Computed values

According to DFT-HSE06, Ba3SrO4 (space group Cmmm) has a harmonic mean of the directional hole effective masses of 0.919 m0, an isotropic shear modulus μ (Hill approximation) of 41.20 GPa, a modulus of elasticity (Hill average) of 105.2 GPa, a Poisson's ratio (Voigt–Reuss–Hill average) of 0.277, an aggregate compressional wave velocity V_P of 4.795 km/s and a polycrystalline transverse sound velocity of 2.664 km/s.